First-principles data

compound	system	method	remark	E − E$_{wz}$ [meV per formula unit]
Zn+Ti co-substituted Al$_{0.67}$Sc$_{0.33}$N in the zinc blende structure (cation site fractions: Zn 8.33%, Ti 8.33%)	zero stress, one Al$_{24}$Sc$_{16}$Ti$_4$Zn$_4$N$_{48}$ special quasirandom structure (SQS)	r²SCAN+rVV10	not checked against measurements	103.6
(Mg, Zr) co-doped layered hexagonal Al$_{0.75}$Sc$_{0.25}$N with 4.17% Mg and 4.17% Zr on the cation sites, layers held flat	zero stress, one Al$_{32}$Sc$_{12}$Zr$_2$Mg$_2$N$_{48}$ special quasirandom structure (SQS)	r²SCAN+rVV10	not checked against measurements	83.1
Ga+La co-substituted AlN in the zinc blende structure (cation site fractions: Ga 16.7%, La 16.7%)	zero stress, one Al$_{32}$Ga$_8$La$_8$N$_{48}$ special quasirandom structure (SQS)	r2SCAN meta-GGA	not checked against measurements; sensitive to the k-mesh or electronic state	26.7
(Ga, Lu) co-doped layered hexagonal AlN with 12.5% Ga and 12.5% Lu on the cation sites, layers held flat	zero stress, one Al$_{36}$Ga$_6$Lu$_6$N$_{48}$ special quasirandom structure (SQS)	HSE06 on r²SCAN+rVV10 geometries	not checked against measurements	230.2
sphalerite-type Al$_{0.75}$Sc$_{0.25}$N with 2.08% Be occupancy of the cation sites and 2.08% O occupancy of the anion sites	zero stress, one Al$_{35}$Sc$_{12}$BeN$_{47}$O special quasirandom structure (SQS)	DFT-LDA	not checked against measurements	96.7
cubic (B1) AlN with 12.5% Ca on the cation sublattice and 4.17% compensating vacancies on the N sublattice	zero stress, one Al$_{42}$Ca$_6$N$_{46}$ special quasirandom structure (SQS)	DFT-LDA	the same calculation in r2SCAN+rVV10 missed its lab check	195.1
(Sr, Ti) co-doped layered hexagonal AlN with 4.17% Sr and 4.17% Ti on the cation sites, layers held flat	zero stress, one Al$_{44}$Sr$_2$Ti$_2$N$_{48}$ special quasirandom structure (SQS)	r²SCAN+rVV10	not checked against measurements	237.0